First-principles data

1. Ga_Si near the SiO₂/Al₀.₂₅Ga₀.₇₅N heterointerface on the polar faces, 1.8 Å inside a-SiO₂, from interface 1, the metal face (0001) of Al₀.₂₅Ga₀.₇₅N against SiO₂, at a 4-fold O-coordinated site: r2SCAN (remark: one site in one model; one charge is only metastable; involves a charge at which the stack's own anions bond to each other; the same calculation in HSE06 missed its lab check) ε(+1/0) − E_VBM, Al₀.₂₅Ga₀.₇₅N -0.03 eV
2. Ga_Si near the Si₃N₄/Al₀.₂₅Ga₀.₇₅N heterointerface on the polar faces, 5.0 Å into the amorphous Si3N4 from interface 2, the N face, (000-1), of Al0.25Ga0.75N against Si3N4, at a site bonded to 4 N: TASK (remark: one site in one model; the same calculation in HSE06 missed its lab check) ε(0/-1) − E_VBM, Al₀.₂₅Ga₀.₇₅N 1.93 eV